Crystal	Symmetry	Theory	Real part of the dielectric function at 633 nm	Imaginary relative permittivity (2nk) at 633 nm
SnPdCoSc	F-43m	DFT-r2SCAN	7.8	14
In2RhMg5	I4/mmm	DFT-r2SCAN	-17	16
Al2Cu3Th	Cmmm	DFT-r2SCAN	-2.0	26
In2Au2CaBa	P-3m1	DFT-r2SCAN	-4.2	18